Formula  Symmetry  System  Functional  Remark  E_f [eV]
hexagonal EuCuAs  No. 194  neutral As vacancy (V_As), pure-element reservoirs, 24-atom supercell  LDA  -  3.98
orthorhombic ordered GaAs0.5Sb0.5  No. 25  neutral Ga vacancy (V_Ga) (next to 3 As and 1 Sb), pure-element reservoirs, 24-atom supercell  PBE+D3(BJ)  doubtful: it includes the strain energy of another functional's geometry  2.73